Computed values

Formula, Case, Functional, Remark, ε∞ (mean)
polar orthorhombic HfO2 (space group 29) with cation-site Tb at 6.25% and compensating O vacancies on 1.56% of the O sublattice, "stress-free, Hf30Tb2O63 SQS supercell, one configuration", r²SCAN, not checked against measurements, 4.66